Computed values

Crystal & Space group & System & Theory & Remark & Result \\
\hline
MgPd4Sb & C2/m & neutral Sb-on-Pd antisite (next to 2 Mg, 7 Pd and 3 Sb), 36-atom cell & DFT-HSE06 & - & density of states N(E) averaged over approximately E$_{F}$ ± 0.4 eV 0.286 states/eV per atom \\
rhombohedral NbZr$_{3}$HfN$_{5}$ & R3m & neutral boron at an interstitial site (B$_{\mathrm{i}}$), calculated in a cell of 30 atoms & DFT-r2SCAN & - & density of states N(E) averaged over approximately E$_{F}$ ± 0.4 eV 0.294 states/eV per atom \\
Zr3Ir2RhAl3 & P31m & neutral Al-on-Ir antisite, 27-atom cell & DFT-HSE06 & - & density of states N(E) averaged over approximately E$_{F}$ ± 0.4 eV 0.406 states/eV per atom \\
FePd7 & Fm-3m & neutral Pd vacancy (next to 12 Pd), 32-atom cell & N12 & - & density of states N(E) averaged over approximately E$_{F}$ ± 0.4 eV 1.353 states/eV per atom; spin polarisation near the Fermi level -31.22 %; total spin magnetic moment of the cell 20.45 Bohr magnetons; largest local spin magnetic moment μ$_{spin}$ 3.171 Bohr magnetons \\
tetragonal Pt$_{12}$ScMg$_{3}$ & P4/mmm & neutral antisite scandium on the magnesium sublattice (ScMg) (site 1 of 2), calculated in a cell of 32 atoms & DFT-PBEsol & - & density of states N(E) averaged over approximately E$_{F}$ ± 0.4 eV 0.717 states/eV per atom \\
tetragonal Al$_{5}$PtMg & P4/mmm & - & HISS & - & density of states N(E) averaged over approximately E$_{F}$ ± 0.4 eV 0.270 states/eV per atom \\
trigonal ordered Hf$_{0.6}$Zr$_{0.4}$Se$_{1.4}$Te$_{0.6}$ & P3m1 & - & rVV10 & - & density of states N(E) averaged over approximately E$_{F}$ ± 0.4 eV 0.254 states/eV per atom \\
Pd2In3 & P-3m1 & Sn substituting for Pd, 1 in 12 & AM05 & doubtful & density of states N(E) averaged over approximately E$_{F}$ ± 0.4 eV 0.266 states/eV per atom \\
rhombohedral Al$_{3}$AgNi & R3m & neutral antisite nickel on the aluminum sublattice (NiAl) (next to 3 Ni), calculated in a cell of 35 atoms & DFT-PBEsol & - & density of states N(E) averaged over approximately E$_{F}$ ± 0.4 eV 0.536 states/eV per atom \\
Y5InAl4 & P4/mmm & - & DFT-PBEsol & - & density of states N(E) averaged over approximately E$_{F}$ ± 0.4 eV 0.458 states/eV per atom \\
rhombohedral In$_{3}$Se$_{4}$ & R$\bar{3}$m & titanium substitutional on indium (TiIn) (3-fold site), site fraction 1/12 & DFT (LDA) & - & density of states N(E) averaged over approximately E$_{F}$ ± 0.4 eV 0.280 states/eV per atom \\
tetragonal AlSc$_{5}$Mg$_{4}$ & P4/mmm & - & DFT-r2SCAN & - & density of states N(E) averaged over approximately E$_{F}$ ± 0.4 eV 0.873 states/eV per atom \\
cubic Ni$_{5}$CuSe$_{8}$ & F$\bar{4}$3m & - & DFT-HSE06 & - & density of states N(E) averaged over approximately E$_{F}$ ± 0.4 eV 0.458 states/eV per atom \\
L12 Ni$_{3}$Ge & - & beryllium substitutional on nickel (BeNi), site fraction 1/24 & MS1 & - & density of states N(E) averaged over approximately E$_{F}$ ± 0.4 eV 0.533 states/eV per atom \\
tetragonal Sr$_{4}$SbP$_{2}$ & I$\bar{4}$2d & - & DFT-PBEsol & - & density of states N(E) averaged over approximately E$_{F}$ ± 0.4 eV 0.762 states/eV per atom \\
tetragonal ZrCo$_{2}$Si$_{2}$ & I4/mmm & gold substitutional on cobalt (AuCo), site fraction 1/10 & HSEsol & - & density of states N(E) averaged over approximately E$_{F}$ ± 0.4 eV 0.325 states/eV per atom \\
AlTi$_{2}$C MAX phase & P6$_{3}$/mmc & antimony substitutional on titanium (SbTi), site fraction 1/16 & BEEF-vdW & - & density of states N(E) averaged over approximately E$_{F}$ ± 0.4 eV 0.423 states/eV per atom \\
tetragonal Co$_{2}$MoTi$_{3}$ & P4/mmm & - & AM05 & - & density of states N(E) averaged over approximately E$_{F}$ ± 0.4 eV 0.932 states/eV per atom \\
orthorhombic HfMgSb & Fmmm & - & optB88-vdW & - & density of states N(E) averaged over approximately E$_{F}$ ± 0.4 eV 0.445 states/eV per atom \\
Pd3C & R-3c & - & DFT-PBEsol & - & density of states N(E) averaged over approximately E$_{F}$ ± 0.4 eV 0.415 states/eV per atom \\
rhombohedral YLaGeSe & R3m & neutral selenium vacancy (VSe), calculated in a cell of 28 atoms & DFT-PBEsol & - & density of states N(E) averaged over approximately E$_{F}$ ± 0.4 eV 0.422 states/eV per atom \\
tetragonal InCu$_{2}$Rh & P4/mmm & cobalt substitutional on rhodium (CoRh), site fraction 1/8 & optPBE-vdW & - & density of states N(E) averaged over approximately E$_{F}$ ± 0.4 eV 0.325 states/eV per atom \\
PtPdAgGa & P4mm & Sn substituting for Ga, 1 in 8 & DFT-r2SCAN & - & density of states N(E) averaged over approximately E$_{F}$ ± 0.4 eV 0.264 states/eV per atom \\
hexagonal Al$_{5}$Co$_{2}$ & P6$_{3}$/mmc & indium substitutional on aluminum (InAl) (next to 10 Al and 3 Co), site fraction 1/20 & r2SCAN+rVV10 & - & density of states N(E) averaged over approximately E$_{F}$ ± 0.4 eV 0.266 states/eV per atom \\